sinoite (Si₂N₂O), Ni interstitial (Niᵢ), in the lowest form on its migration path
functional: DD-r²SCAN
remark: a rival form or path lies close; not checked against measurements
Ω_rel at q = 0: -0.6 Å³

GaP, substitutional Re impurity at the Ga site (Re_Ga), in its lowest form at each charge
functional: r²SCAN
remark: not checked against measurements
relaxation volume in charge state -1 with the Fermi level at the valence band maximum: -1.8 Å³
defect relaxation volume in charge state -1 at EF = E_CBM: 1.3 Å³
strain derivative of the defect formation energy, dE_f/dε, for biaxial tension in the (001) plane, q = -1, EF at the VBM: 11 meV/%
strain derivative of the defect formation energy for uniaxial stress along [110] (tensile strain positive), charge state -1, EF at the VBM, minimum over defect orientations: -7 meV/%
strain coefficient of the formation energy (tension positive) for uniaxial loading along [110] with free lateral relaxation, most positive over orientations, charge -1, Fermi level at EV: 18 meV/%

wurtzite BeO (space group P63mc), interstitial N, in the lowest form on its migration path
functional: HSE
remark: not checked against measurements
relaxation volume in charge state -3 with the Fermi level at the valence band maximum: 24.0 Å³
defect relaxation volume in charge state -3 at EF = E_CBM: 0.0 Å³

4H-SiC (space group P63mc), O on C's site next to Sc on Si's site, in its lowest form at each charge
functional: HSE
remark: not checked against measurements
Ω_rel at q = 0: 9.8 Å³
dE_f/dε for biaxial strain in the (001) plane, tension positive, q = 0: -299 meV/%
strain sensitivity of the defect formation energy under [100] uniaxial tensile stress, signed minimum over orientations (q = 0): -181 meV/%
dE_f/dε for uniaxial stress ∥ [100] (ε > 0 in tension, q = 0, max. over orientations): -66 meV/%

GaN, substitutional P impurity at the N site adjacent to a substitutional Be impurity at the Ga site (P_N–Be_Ga), in its lowest form at each charge
functional: r²SCAN
remark: not checked against measurements
relaxation volume in charge state -1 with the Fermi level at the valence band maximum: 6.9 Å³
defect relaxation volume in charge state -1 at EF = E_CBM: 1.2 Å³
strain derivative of the defect formation energy, dE_f/dε, for biaxial tension in the (001) plane, q = -1, EF at the VBM: -100 meV/%
strain derivative of the defect formation energy for uniaxial stress along [100] (tensile strain positive), charge state -1, EF at the VBM, minimum over defect orientations: -44 meV/%
strain coefficient of the formation energy (tension positive) for uniaxial loading along [100] with free lateral relaxation, most positive over orientations, charge -1, Fermi level at EV: -14 meV/%

GaAs, substitutional Te impurity at the As site adjacent to a substitutional Si impurity at the As site (Te_As–Si_As), in its lowest form at each charge
functional: r²SCAN
Ω_rel at q = 0: 11.9 Å³
lowest (most negative or least positive) strain derivative of the formation energy among defect orientations, (001) biaxial tension, q = 0: -62 meV/%
(dE_f/dε_∥)_max over orientations, (001) biaxial strain, tension positive, q = 0: -61 meV/%
dE_f/dε (uniaxial stress ∥ [110], tensile ε > 0, q = 0): -30 meV/%

diamond cubic Si (space group Fd-3m), As on Si's site next to S on Si's site, in its lowest form at each charge
functional: DD-r²SCAN
relaxation volume in charge state +1 with the Fermi level at the valence band maximum: 3.6 Å³
defect relaxation volume in charge state +1 at EF = E_CBM: 0.8 Å³
strain derivative of the defect formation energy, dE_f/dε, for biaxial tension in the (001) plane, q = +1, EF at the VBM: -28 meV/%
strain derivative of the defect formation energy for uniaxial stress along [110] (tensile strain positive), charge state +1, EF at the VBM, minimum over defect orientations: -74 meV/%
strain coefficient of the formation energy (tension positive) for uniaxial loading along [110] with free lateral relaxation, most positive over orientations, charge +1, Fermi level at EV: 47 meV/%

β-Si₃N₄ (space group P6₃/m), substitutional Hf impurity at the Si site adjacent to a substitutional C impurity at the Si site (Hf_Si–C_Si), in its lowest form at each charge
functional: DD-r²SCAN
remark: not checked against measurements
relaxation volume in charge state -1 with the Fermi level at the valence band maximum: 6.3 Å³
defect relaxation volume in charge state -1 at EF = E_CBM: 4.0 Å³